PBEsol run on ordered FeSn1.5Si0.5 [I4mm, tetragonal] finished: magnetic moment = 0.10 μB/atom
HISS run on Cl2MnZn [C2/m, monoclinic], keeping the MnHgCl2 lattice finished: magnetic moment = 0.00 μB/atom
rev-vdW-DF2 run on VZrCrRu [P4mm], on the lattice of TaZrCrRu finished: magnetic moment = 0.17 μB/atom
LDA run on Co2NiCdN [P4/mmm] finished: magnetic moment = 0.40 μB/atom
LDA run on STeTi [P-6m2, hexagonal], pressurized to 1.5 GPa finished: magnetic moment = 0.00 μB/atom
PBEsol+SOC run on C3CrSiTa [P3m1, trigonal] finished: magnetic moment = 0.29 μB/atom
r²SCAN run on As2EuNiV [I-4m2, tetragonal] finished: magnetic moment = 1.63 μB/atom
HSE06 run on MnS2Zn [P-4m2, tetragonal], keeping the MnZnSe2 lattice finished: magnetic moment = 0.00 μB/atom